Calculated properties

rev-vdW-DF2 run on subsurface interstitial O under the Ru(10-10) surface, the most weakly bound atom of an adsorbed layer of 4.3 O atoms/nm² (3 per cell), with the others left on the surface, most stable site 2.15 to 4.3 Å deep finished: vibrational frequency of O in the fixed host (lowest of three modes) = 606 cm⁻¹, vibrational frequency of O in the fixed host (middle of three modes) = 631 cm⁻¹, vibrational frequency of O in the fixed host (highest of three modes) = 709 cm⁻¹
r2SCAN meta-GGA run on an extra O atom in amorphous TiN, in one cell, at the most stable site, with nearby atoms Ti 1.94, Ti 1.94, Ti 2.01 Å away (remark: a most stable site has a host atom moved to another place, and a lower one may have been missed; a learned potential made the glass) finished: vibrational frequency of O in the fixed host (lowest of three modes) = 287 cm⁻¹, vibrational frequency of O in the fixed host (middle of three modes) = 392 cm⁻¹, vibrational frequency of O in the fixed host (highest of three modes) = 564 cm⁻¹
rev-vdW-DF2 run on O at a subsurface interstitial site of Pd(111), the most weakly bound atom of an adsorbed layer of 15.1 O atoms/nm² (9 per cell), with the others left on the surface, most stable site 2.15 to 4.3 Å deep (remark: metastable, as a structure with a displaced host atom lies over 1 eV lower) finished: vibrational frequency of O in the fixed host (lowest of three modes) = 514 cm⁻¹, vibrational frequency of O in the fixed host (middle of three modes) = 518 cm⁻¹, vibrational frequency of O in the fixed host (highest of three modes) = 537 cm⁻¹
r2SCAN meta-GGA run on additional O atom in a-W₂N, in one cell, at the most stable site, with nearby atoms W 2.09, W 2.16, W 2.22, W 2.25 Å away (remark: a most stable site has a host atom moved to another place, and a lower one may have been missed; a learned potential made the glass) finished: vibrational frequency of O in the fixed host (lowest of three modes) = 299 cm⁻¹, vibrational frequency of O in the fixed host (middle of three modes) = 391 cm⁻¹, vibrational frequency of O in the fixed host (highest of three modes) = 528 cm⁻¹
rev-vdW-DF2 run on subsurface O interstitial in RhAl(110) (Al/Rh termination), 1.3 O atoms/nm², most stable site 2.15 to 4.3 Å deep finished: vibrational frequency of O in the fixed host (lowest of three modes) = 377 cm⁻¹, vibrational frequency of O in the fixed host (middle of three modes) = 524 cm⁻¹, vibrational frequency of O in the fixed host (highest of three modes) = 605 cm⁻¹